First-principles data

RbGeCl3 (P21/m) / HSE06 (remark: without LO-TO splitting) / highest zone-center phonon: 323 cm-1
gamma-NH4Br / r2SCAN+rVV10 / formation energy: -0.6 eV/atom [experiment: NH4Br (solid, Pm-3m): formation enthalpy -270.8 kJ/mol (298 K)]
Ca4SbAsO (#107) / r2SCAN, for one domain at 0 K / size of the longitudinal piezoelectric coefficient d along c: 11.3 pC/N
La2AsO4(N3) (#2) / r2SCAN+rVV10 / magnetic moment: 0.0 μB/atom